{"compound": "VW3Ir4", "space_group": "Imm2, orthorhombic", "method": "BEEF-vdW", "remark": "doubtful: the cell and its end members may not have kept one structure", "ΔE_mix vs. Cmmm VIr and Cmmm WIr [meV/atom]": 16.81}
{"compound": "VWIr2", "space_group": "Imma, orthorhombic", "method": "HSE06 hybrid DFT", "remark": "doubtful: the cell and its end members may not have kept one structure", "ΔE_mix vs. Cmmm VIr and Cmmm WIr [meV/atom]": 24.16}